{"formula": "Ta2La2O5Se2", "sg": "I4/mmm, no. 139", "xc": "DFT-r2SCAN", "magnetic moment per atom [μ_B/atom]": 0.11}
{"formula": "GdKTe2O8", "sg": "Cmcm, no. 63", "xc": "DFT-r2SCAN", "magnetic moment per atom [μ_B/atom]": 0.58}